Simulation summary

Q: What does r2SCAN give for a (011)-oriented Pt3Ta surface (space group No. 59)?
A: The work function is 5.26 eV.

Q: What does r2SCAN give for the (001) surface of Zr2Co3Ge4 (space group Cmce)?
A: The work function is 4.20 eV.